{"formula": "Ta2W2MoRu5", "sg": "P2/m, #10", "case": "neutral vacancy on the Ta sublattice (V(Ta)), 30-atom simulation cell", "xc": "GGA-PBEsol", "density of states within about 0.4 eV of the Fermi level [states/eV per atom]": 0.555}
{"formula": "PtZn3", "sg": "Pmmn, #59", "case": "substitutional Pd on the Pt site (Pd(Pt)), 1 out of 8", "xc": "N12", "density of states within about 0.4 eV of the Fermi level [states/eV per atom]": 0.276}
{"formula": "MgZn2WO6", "sg": "R3, #146", "case": "substitutional Al on the Zn site (Al(Zn)) (3-fold site), 1 out of 8", "xc": "vdW-DF2", "remark": "doubtful: it includes the strain energy of another functional's geometry", "substitution energy [eV]": -3.0}
{"formula": "Sr3Pd4Sn7", "sg": "P-1, #2", "case": "substitutional Ag on the Pd site (Ag(Pd)) (5-fold site), 1 out of 8", "xc": "r2SCAN meta-GGA", "density of states within about 0.4 eV of the Fermi level [states/eV per atom]": 0.423}
{"formula": "HfSn2S3Se3", "sg": "R3", "case": "sheet, 1 layer", "xc": "HSE06+D3", "remark": "doubtful", "electron affinity [eV]": 5.4}
{"formula": "Ag2Cu2In", "sg": "R-3m, #166", "case": "(10-11) surface, 7.5 Å thick film", "xc": "r2SCAN+D3(BJ)-ATM", "remark": "doubtful: it includes the strain energy of another functional's geometry", "surface energy [J/m2]": 0.8}
{"formula": "Ti2Ge", "sg": "P31m, #157", "case": "substitutional Zn on the Ge site (Zn(Ge)) (site 1 of 2), 1 out of 9", "xc": "DFT-LDA", "density of states within about 0.4 eV of the Fermi level [states/eV per atom]": 0.864}
{"formula": "MgAgF4", "sg": "P21/c", "case": "neutral Mg vacancy, 24-atom cell, from the pure elements", "xc": "PET-MAD-S 1.6 (machine-learned potential)", "formation energy [eV]": 10.2}
{"formula": "In2GaSb3", "sg": "C2/m", "xc": "GGA-PBEsol", "formation energy [eV/atom]": 0.0}
{"formula": "CrIr2Rh", "sg": "I-4m2, #119", "case": "neutral Cr on the Ir site (Cr(Ir)) (site 1 of 2), 32-atom simulation cell", "xc": "GGA-PBEsol", "remark": "doubtful", "density of states within about 0.4 eV of the Fermi level [states/eV per atom]": 0.975, "spin polarisation near the Fermi level [%]": 18.60, "net spin moment of the cell [μB]": 8.742, "largest spin moment on one atom [μB]": 1.505}
{"formula": "Ta6CrAlC4", "sg": "P-6m2, #187", "case": "neutral vacancy on the Ta sublattice (V(Ta)) (site 1 of 3), 48-atom simulation cell", "xc": "GGA-PBEsol", "density of states within about 0.4 eV of the Fermi level [states/eV per atom]": 0.403}
{"formula": "Au2ZnGeS4", "sg": "Pmn21", "xc": "HSE06 hybrid DFT", "calculated band gap [eV]": 1.9}